r2SCAN+rVV10 gives H2 adsorbed on a full inhibitor layer of pyridine (bound by pyridine → C5H4N* + ½ H2; 4.5 per nm²) on pristine (100) surface of TiN (1.78 nm² cell) a change in the cell's dipole moment on adsorption (positive if its positive end points outward) of 0.01 e Å, a change in work function on adsorption of -0.01 eV, a zero-point correction to the adsorption energy of 0.13 eV and a harmonic entropy of adsorption (250 °C, 1 bar) of -110 J/(mol K).
r2SCAN+rVV10 gives SiCl4 adsorbed on clean p(2×2)-reconstructed Si(100) surface with asymmetric dimers (1.18 nm² cell) a change in the cell's dipole moment on adsorption (positive if its positive end points outward) of 0.17 e Å, a zero-point correction to the adsorption energy of 0.01 eV and a harmonic entropy of adsorption (250 °C, 1 bar) of -144 J/(mol K).
r2SCAN+rVV10 gives acetone adsorbed on clean Cu(111) (0.88 nm² cell) a change in the cell's dipole moment on adsorption (positive if its positive end points outward) of 0.67 e Å, a change in work function on adsorption of -1.36 eV, a zero-point correction to the adsorption energy of 0.01 eV and a harmonic entropy of adsorption (250 °C, 1 bar) of -142 J/(mol K).
r2SCAN+rVV10 gives MoF6 adsorbed on O-precovered W(110) (θ = 0.5 ML, threefold hollows, 2×1 structure) (1.13 nm² cell) (remark: includes a rearrangement of the surface) a change in the cell's dipole moment on adsorption (positive if its positive end points outward) of -0.64 e Å, a change in work function on adsorption of 0.99 eV, a zero-point correction to the adsorption energy of 0.01 eV and a harmonic entropy of adsorption (250 °C, 1 bar) of -173 J/(mol K).
r2SCAN+rVV10 gives bis(cyclopentadienyl)ruthenium adsorbed on HfO₂(1̄11) (monoclinic, chlorinated, terminal Cl 2.3/nm², bridging Cl 6.9/nm²) (1.31 nm² cell) (remark: includes the strain of a crowded layer) a change in the cell's dipole moment on adsorption (positive if its positive end points outward) of 0.09 e Å, a zero-point correction to the adsorption energy of 0.02 eV and a harmonic entropy of adsorption (250 °C, 1 bar) of -155 J/(mol K).
r2SCAN+rVV10 predicts that H2O adsorbed on a full inhibitor layer of acetic acid (bound by AcOH + OH* → C2H3O2* + H2O; 3.9 per nm²) on amorphous Ta2O5 with 4.7 OH per nm² (1.27 nm² cell) (remark: includes a rearrangement of the surface; one patch of a glass that a learned potential made; the reference surface relaxed to a lower form; the slab has a lower form) has a change in the cell's dipole moment on adsorption (positive if its positive end points outward) of -0.17 e Å, a zero-point correction to the adsorption energy of 0.11 eV and a harmonic entropy of adsorption (250 °C, 1 bar) of -168 J/(mol K).
r2SCAN+rVV10 predicts that isopropoxodimethylaluminium adsorbed on methylated amorphous SiO₂ with 2.8 Si-CH₃/nm² and 1.4 OH/nm² (model of SiOCH) (1.45 nm² cell) (remark: one patch of a glass that a learned potential made; the slab may have a lower form) has a change in the cell's dipole moment on adsorption (positive if its positive end points outward) of 0.15 e Å, a zero-point correction to the adsorption energy of 0.16 eV and a harmonic entropy of adsorption (250 °C, 1 bar) of -266 J/(mol K).
r2SCAN+rVV10 predicts that tricarbonyl(1,3-cyclohexadiene)ruthenium adsorbed on amorphous Si3N4 with 4.3 NH2 and 4.3 NH per nm² (1.16 nm² cell) (remark: one patch of a glass that a learned potential made; the slab has a lower form) has a change in the cell's dipole moment on adsorption (positive if its positive end points outward) of -0.38 e Å, a zero-point correction to the adsorption energy of 0.01 eV and a harmonic entropy of adsorption (250 °C, 1 bar) of -188 J/(mol K).
r2SCAN+rVV10 predicts that WF6 adsorbed on disordered RuO2 layer on Ru(0001), with 3.8 OH per nm² (a model of ruthenium's native oxide) (1.57 nm² cell) (remark: includes a rearrangement of the surface; one patch of a glass that a learned potential made) has a change in the cell's dipole moment on adsorption (positive if its positive end points outward) of -0.40 e Å, a change in work function on adsorption of 0.46 eV, a zero-point correction to the adsorption energy of 0.05 eV and a harmonic entropy of adsorption (250 °C, 1 bar) of -183 J/(mol K).
r2SCAN+rVV10 gives (dimethylamino)trimethylsilane adsorbed on OH/H₂O-terminated GaN(0001), with OH on 3/4 and H₂O on 1/4 of the topmost Ga atoms (1.05 nm² cell) (remark: the polar slab has an unscreened field; the slab has a lower form) a change in the cell's dipole moment on adsorption (positive if its positive end points outward) of 0.25 e Å, a zero-point correction to the adsorption energy of 0.04 eV and a harmonic entropy of adsorption (250 °C, 1 bar) of -187 J/(mol K).
r2SCAN+rVV10 gives (dimethylamino)trimethylsilane adsorbed on clean Ru(101̄0) (0.92 nm² cell) (remark: r2SCAN+rVV10's magnetism here may be an artefact) a change in the cell's dipole moment on adsorption (positive if its positive end points outward) of 0.80 e Å, a change in work function on adsorption of -1.58 eV, a zero-point correction to the adsorption energy of 0.00 eV and a harmonic entropy of adsorption (250 °C, 1 bar) of -209 J/(mol K).
r2SCAN+rVV10 predicts that MoCl5 adsorbed on clean Ir(111) (1.02 nm² cell) has a change in the cell's dipole moment on adsorption (positive if its positive end points outward) of -0.18 e Å, a change in work function on adsorption of 0.30 eV, a zero-point correction to the adsorption energy of 0.03 eV and a harmonic entropy of adsorption (250 °C, 1 bar) of -212 J/(mol K).